Computed values

K$_{6}$Na$_{3}$GaSb$_{4}$ (P6$_{3}$/mmc, No. 194), Eu$_{Na}$ center; r2SCAN+rVV10 with HSE06 band edges; unpaired electrons (charge +1) 7; unpaired electrons (charge 0) 8